* CdCoO<sub>3</sub> in Pm-3m, cubic: GGA-PBEsol density of electronic states g(E) within roughly 0.4 eV on either side of the Fermi level 0.709 states/eV per atom, spin polarisation near the Fermi level -73.63 %, maximum spin magnetic moment on a single atom 1.745 Bohr magnetons, energy relative to the P4/mmm phase 5.40 meV/atom
* NbAl5 in P6322: GGA-PBEsol (remark: doubtful) density of electronic states g(E) within roughly 0.4 eV on either side of the Fermi level 0.495 states/eV per atom
* SnFeGe in Ima2, orthorhombic, non-spin-polarized: GGA-PBEsol (remark: doubtful) density of electronic states g(E) within roughly 0.4 eV on either side of the Fermi level 0.977 states/eV per atom, total energy with respect to the ferromagnetically initialised solution 178.8 meV per Fe atom
* Nb4AlTe8 in F-43m: GGA-PBEsol (remark: doubtful) density of electronic states g(E) within roughly 0.4 eV on either side of the Fermi level 0.539 states/eV per atom
* CoZn4O5 in P3m1: GGA-PBEsol density of electronic states g(E) within roughly 0.4 eV on either side of the Fermi level 0.430 states/eV per atom
* SnGe2Sb2S6 in R3m: rev-vdW-DF2 density of electronic states g(E) within roughly 0.4 eV on either side of the Fermi level 0.195 states/eV per atom
* Sn<sub>3</sub>Si<sub>4</sub>C<sub>5</sub>Ge<sub>2</sub> in Cm, monoclinic, at 1.5 gigapascals: SCAN density of electronic states g(E) within roughly 0.4 eV on either side of the Fermi level 0.161 states/eV per atom
* HfTi2TaN4 in P3m1: GGA-PBEsol density of electronic states g(E) within roughly 0.4 eV on either side of the Fermi level 0.376 states/eV per atom